DFT results

| crystal | space group | case | method | remark | E_form [eV] |
|---|---|---|---|---|---|
| orthorhombic Co₄AsSb₃ | Pmm2, #25 | Vac_Sb× defect (site 3 of 3), 32-atom cell, μ_i = μ_i(pure element) | r2SCAN | doubtful: it includes the strain energy of another functional's geometry | 2.76 |
| tetragonal WRuNi₂ intermetallic | P4/mmm, #123 | Hᵢ× defect, 32-atom cell, μ_i = μ_i(pure element) | r2SCAN | - | 0.32 |
| tetragonal hafnium zirconium tin sulfide (HfZrSn₂S₈) | I-4m2, #119 | Hf_Sn× defect (site 1 of 2), 24-atom cell, μ_i = μ_i(pure element) | PET-OMat-S+D3(BJ) (machine-learned potential) | - | -2.41 |
| VTiTaC3 | P3m1 | neutral C vacancy (next to 3 Ta and 3 Ti), 24-atom cell, from the pure elements | HSE06 | doubtful: it includes the strain energy of another functional's geometry | 1.02 |